| crystal | system | method | valence angle ∠(Si–F–Hf) [deg] |
|---|---|---|---|
| hafnon (hafnium orthosilicate) | F substitutional on O neighboring a Si-on-Hf antisite defect (F_O–Si_Hf), charge -1, C1 symmetry, atom: the defect's F, with 1 Si and 1 Hf as neighbours | r2SCAN | 102 |